Simulation summary

Q: What does HSE06@PBE give for a two-dimensional crystal of PtTe2?
A: The theoretical smallest direct gap is 1.614 eV.

Q: What does PBE give for VSnSe4 (#164)?
A: The density of states within about 0.4 eV of the Fermi level is 0.495 states/eV per atom, the spin polarisation near the Fermi level is 68.09 % and the largest spin moment on one atom is 1.673 μB.

Q: What does SevenNet-l3i5 (machine-learned potential) give for Fe2NiPt (Pmmm) (remark: doubtful: it relaxed to a cell whose proportions differ from the given one's by over 8%)?
A: The volume is 13 Å³ per atom.

Q: What does PBE+D3(BJ) give for a sheet of CaCl2 (two layers, turned 180°, Cl over Cl)?
A: The binding energy of the two layers is 0.107 J/m².

Task: estimate the r2SCAN result for a sheet of WS2 (two layers, turned 180°, S over S).
Answer: ionization potential 5.7 eV

Task: estimate the WC result for TiVSiGe (#59) (1/1 superlattice).
Answer: density of states within about 0.4 eV of the Fermi level 0.647 states/eV per atom

Q: What does MACE-MPA-0 (machine-learned potential) give for CoNiSi2Ge2 (#166) (2/2 superlattice)?
A: The shear modulus (Hill average) is 48.97 GPa, the Young's modulus (Hill average) is 132.1 GPa, the elastic constant C11 is 220.6 GPa, the elastic constant C12 is 111.0 GPa, the elastic constant C13 is 111.5 GPa and the elastic constant C33 is 203.6 GPa.

Q: What does HSEsol give for a two-dimensional crystal of InGaTe2 (bilayer, parallel stacking, Te above a hollow site) (remark: doubtful)?
A: The ionization potential is 5.5 eV.